the reaction MoOCl4(g) + 6 Si2Cl6(g) + H2(g) → MoSi2(s) + 10 SiCl4(g) + H2O(g) / r2SCAN+rVV10//rev-vdW-DF2 (remark: this method missed its lab check, putting depositions too far uphill) / electronic reaction energy: -4.88 eV / reaction free energy with each gas at 1 bar (200 °C): -6.28 eV / reaction free energy with each gas at 1 bar (300 °C): -6.56 eV / reaction free energy with each gas at 1 bar (400 °C): -6.83 eV
the reaction 9 Cu(dmap)2(g) + 22 [Al(CH3)2Cl]2(g) → Cu9Al4(s) + 18 Al(dmap)(CH3)2(g) + 22 Al(CH3)Cl2(g) + 30 CH3(g), dmap: 1-dimethylamino-2-propoxide / optB88-vdW//rev-vdW-DF2 (remark: this method missed its lab check, putting depositions too far uphill) / electronic reaction energy: 40.63 eV / reaction free energy with each gas at 1 bar (200 °C): 8.71 eV / reaction free energy with each gas at 1 bar (300 °C): 2.85 eV / reaction free energy with each gas at 1 bar (400 °C): -2.95 eV
reaction MoCl5(gas) + 5/3 NH3(gas) ⟶ Mo(solid) + 5/6 N2(gas) + 5 HCl(gas) / RPBE//rev-vdW-DF2 (remark: this method missed its lab check, putting depositions too far uphill) / electronic reaction energy: 1.83 eV / reaction free energy with each gas at 1 bar (200 °C): -0.60 eV / reaction free energy with each gas at 1 bar (300 °C): -1.00 eV / reaction free energy with each gas at 1 bar (400 °C): -1.40 eV
reaction Cu(P(CH3)3)Cp(g) → Cu(s) + P(CH3)3(g) + 5/2 C2H2(g) / rev-vdW-DF2 (remark: this method missed its lab check, putting depositions too far uphill) / electronic reaction energy: 4.90 eV / reaction free energy with each gas at 1 bar (200 °C): 2.78 eV / reaction free energy with each gas at 1 bar (300 °C): 2.39 eV / reaction free energy with each gas at 1 bar (400 °C): 2.00 eV
reaction Ni(dmap)2(g) + 2 SiH3N(CH3)2(g) → NiSi2(s) + CH3N(CH3)CH2C(CH3)O(g) + CH3CHCH2(g) + 3 CH3NCH2(g) + 4 H2(g) + H2O(g), dmap: 1-dimethylamino-2-propoxide / optB88-vdW//rev-vdW-DF2 (remark: this method missed its lab check, putting depositions too far uphill) / electronic reaction energy: 3.46 eV / reaction free energy with each gas at 1 bar (200 °C): -2.43 eV / reaction free energy with each gas at 1 bar (300 °C): -3.49 eV / reaction free energy with each gas at 1 bar (400 °C): -4.57 eV
reaction Ru(PF3)5(g) + 5/3 O3(g) → Ru(s) + 5 POF3(g) / r2SCAN+rVV10//rev-vdW-DF2 (remark: this method missed its lab check, putting depositions too far uphill) / electronic reaction energy: -15.12 eV / reaction free energy with each gas at 1 bar (200 °C): -16.60 eV / reaction free energy with each gas at 1 bar (300 °C): -16.90 eV / reaction free energy with each gas at 1 bar (400 °C): -17.18 eV
reaction RhCp(CO)2(g) + 5/2 N2H4(g) → Rh(s) + 5 HCN(g) + 2 CO(g) + 5 H2(g) / RPBE//rev-vdW-DF2 (remark: this method missed its lab check, putting depositions too far uphill) / electronic reaction energy: 5.82 eV / reaction free energy with each gas at 1 bar (200 °C): -1.40 eV / reaction free energy with each gas at 1 bar (300 °C): -2.59 eV / reaction free energy with each gas at 1 bar (400 °C): -3.79 eV
reaction Ir(C2H4)2Cp(g) + 5/4 CH3OH(g) → Ir(s) + 9/2 C2H4(g) + 5/4 CO(g) / RPBE//rev-vdW-DF2 (remark: this method missed its lab check, putting depositions too far uphill) / electronic reaction energy: 1.02 eV / reaction free energy with each gas at 1 bar (200 °C): -1.98 eV / reaction free energy with each gas at 1 bar (300 °C): -2.54 eV / reaction free energy with each gas at 1 bar (400 °C): -3.09 eV
the reaction TiBr4(g) + 2 SiH4(g) → TiSi2(s) + 2 H2(g) + 4 HBr(g) / rev-vdW-DF2 (remark: this method missed its lab check, putting depositions too far uphill) / electronic reaction energy: 2.81 eV / reaction free energy with each gas at 1 bar (200 °C): 1.02 eV / reaction free energy with each gas at 1 bar (300 °C): 0.68 eV / reaction free energy with each gas at 1 bar (400 °C): 0.34 eV
the reaction Pt(PF3)4(g) + 1/2 Si2H6(g) → PtSi(s) + 4 PF3(g) + 3/2 H2(g) / rev-vdW-DF2 (remark: this method missed its lab check, putting depositions too far uphill) / electronic reaction energy: 0.10 eV / reaction free energy with each gas at 1 bar (200 °C): -2.94 eV / reaction free energy with each gas at 1 bar (300 °C): -3.51 eV / reaction free energy with each gas at 1 bar (400 °C): -4.07 eV
reaction 2 Ru(CO)5(g) + 3/2 Si2H6(g) → Ru2Si3(s) + 10 CO(g) + 9/2 H2(g) / r2SCAN+rVV10//rev-vdW-DF2 (remark: this method missed its lab check, putting depositions too far uphill) / electronic reaction energy: 3.39 eV / reaction free energy with each gas at 1 bar (200 °C): -3.91 eV / reaction free energy with each gas at 1 bar (300 °C): -5.29 eV / reaction free energy with each gas at 1 bar (400 °C): -6.66 eV
reaction 3 NiSi(s) + Ni(PF3)4(g) → 2/3 Ni5P4(s) + 2/3 NiP2(s) + 3 SiF4(g) / r2SCAN+rVV10//rev-vdW-DF2 (remark: this method missed its lab check, putting depositions too far uphill) / electronic reaction energy: -9.40 eV / reaction free energy with each gas at 1 bar (200 °C): -10.64 eV / reaction free energy with each gas at 1 bar (300 °C): -10.87 eV / reaction free energy with each gas at 1 bar (400 °C): -11.10 eV
net ALD reaction RuCl2(CO)3(g) + 4 Al(CH3)3(g) → RuAl2(s) + 8 CH3(g) + 3 CO(g) + 2 Al(CH3)2Cl(g) / optB88-vdW//rev-vdW-DF2 (remark: this method missed its lab check, putting depositions too far uphill) / electronic reaction energy: 12.04 eV / reaction free energy with each gas at 1 bar (200 °C): 6.14 eV / reaction free energy with each gas at 1 bar (300 °C): 5.08 eV / reaction free energy with each gas at 1 bar (400 °C): 4.04 eV
reaction 3 TiSi(s) + Si3H8(g) → 3 TiSi2(s) + 4 H2(g) / optB88-vdW//rev-vdW-DF2 (remark: not checked against measurements) / electronic reaction energy: -0.50 eV / reaction free energy with each gas at 1 bar (200 °C): -2.01 eV / reaction free energy with each gas at 1 bar (300 °C): -2.28 eV / reaction free energy with each gas at 1 bar (400 °C): -2.57 eV
the reaction Rh(acac)(CO)2(g) + 2 Al(CH3)2Cl(g) → RhAl(s) + Al(CH3)Cl2(g) + CH3CCC(CH3)O(g) + C2H2(g) + 3 CO(g) + 4 H2(g), acac: acetylacetonate / rev-vdW-DF2 (remark: this method missed its lab check, putting depositions too far uphill) / electronic reaction energy: 6.53 eV / reaction free energy with each gas at 1 bar (200 °C): 1.18 eV / reaction free energy with each gas at 1 bar (300 °C): 0.27 eV / reaction free energy with each gas at 1 bar (400 °C): -0.65 eV
the reaction IrF6(g) + 8 Al(CH3)2Cl(g) → IrAl(s) + 4 Al(CH3)Cl2(g) + 3 Al(CH3)F2(g) + 9 CH3(g) / RPBE//rev-vdW-DF2 (remark: this method missed its lab check, putting depositions too far uphill) / electronic reaction energy: 0.22 eV / reaction free energy with each gas at 1 bar (200 °C): -5.06 eV / reaction free energy with each gas at 1 bar (300 °C): -5.99 eV / reaction free energy with each gas at 1 bar (400 °C): -6.91 eV
reaction Co(CH2CHCH2)(CO)3(g) + 2 SiH4(g) → CoSi2(s) + 3/2 C2H2(g) + 3 CO(g) + 5 H2(g) / rev-vdW-DF2 (remark: this method missed its lab check, putting depositions too far uphill) / electronic reaction energy: 4.17 eV / reaction free energy with each gas at 1 bar (200 °C): -0.39 eV / reaction free energy with each gas at 1 bar (300 °C): -1.21 eV / reaction free energy with each gas at 1 bar (400 °C): -2.05 eV
the reaction Ti(N(CH3)2)3Cp(g) + 2 [Al(N(CH3)2)3]2(g) → Al3Ti(s) + AlCp(g) + 15 CH3NCH2(g) + 15/2 H2(g) / RPBE//rev-vdW-DF2 (remark: this method missed its lab check, putting depositions too far uphill) / electronic reaction energy: 19.50 eV / reaction free energy with each gas at 1 bar (200 °C): 1.50 eV / reaction free energy with each gas at 1 bar (300 °C): -1.66 eV / reaction free energy with each gas at 1 bar (400 °C): -4.82 eV
net ALD reaction RuF5(g) + 9/2 SiHCl3(g) → RuSi(s) + 9/2 HCl(g) + 5/4 SiF4(g) + 9/4 SiCl4(g) / optB88-vdW//rev-vdW-DF2 (remark: this method missed its lab check, putting depositions too far uphill) / electronic reaction energy: -7.96 eV / reaction free energy with each gas at 1 bar (200 °C): -9.08 eV / reaction free energy with each gas at 1 bar (300 °C): -9.30 eV / reaction free energy with each gas at 1 bar (400 °C): -9.52 eV
reaction 5 Ta((CH3)3CN)(N(CH3)2)3(g) + 29/2 Si2Cl6(g) → Ta5Si3(s) + 5 CH3C(CH2)CH3(g) + 10 CH3NCH2(g) + 26 SiCl2(g) + 10 HCN(g) + 35 HCl(g) / optB88-vdW//rev-vdW-DF2 (remark: this method missed its lab check, putting depositions too far uphill) / electronic reaction energy: 100.93 eV / reaction free energy with each gas at 1 bar (200 °C): 44.32 eV / reaction free energy with each gas at 1 bar (300 °C): 34.02 eV / reaction free energy with each gas at 1 bar (400 °C): 23.76 eV
the reaction WCl6(g) + 10 SiH3Cl(g) → WSi2(s) + 8 SiCl2(g) + 15 H2(g) / r2SCAN+rVV10//rev-vdW-DF2 (remark: this method missed its lab check, putting depositions too far uphill) / electronic reaction energy: 8.38 eV / reaction free energy with each gas at 1 bar (200 °C): 0.27 eV / reaction free energy with each gas at 1 bar (300 °C): -1.23 eV / reaction free energy with each gas at 1 bar (400 °C): -2.75 eV